| formula | space group | theory | remark | effective mass of electrons [mₑ] |
|---|---|---|---|---|
| NaLi2H3I2ClBr3 | #1 | PBEsol+D3 | doubtful | 0.37 |
| Bi4As2Se3O | #8 | DFT-r2SCAN | - | 0.24 |